Computed values

NiAs-type AlP by r2SCAN meta-GGA → DOS near E_F (about ±0.4 eV) 0.152 states/eV per atom
WPtAl (I-4m2), neutral Al vacancy (next to 4 Al, 4 Pt and 4 W), 24-atom cell by HSE06 hybrid DFT → DOS near E_F (about ±0.4 eV) 0.394 states/eV per atom
Hf2CoNi6 (C2/m, no. 12) by DFT (PBEsol) → calculated energy gap 0.00 eV
Ca5MnP4 (Cm), (010) surface, 6.1 Å film by DFT (PBEsol) (remark: not the ground state) → surface energy per unit area 1.19 J/m^2
α-TiPd by HSE12s → DOS near E_F (about ±0.2 eV) 0.826 states/eV per atom, ⟨v_F⟩ 4.186 10⁵ m/s
PtPd2Al (I4/mcm, no. 140), (101) slab, film 11.1 angstroms in thickness by EAM (force field) (remark: doubtful) → surface energy per unit area 1.57 J/m^2
ordered Ga0.5Al1.5BAs3 (P3m1, no. 156), substitutional Se on the As site (Se_As) (site 3 of 6), site fraction 1/24 by r2SCAN meta-GGA → a-axis lattice constant 3.820 angstrom, c-axis length 18.84 angstrom, average bond length at the dopant site (4 nearest neighbors) 2.497 angstrom, relative change in volume per atom 0.299 %
Cs2SnHg2Te4 (C2/m, no. 12) by HISS+SOC → calculated minimum direct band gap 1.234 eV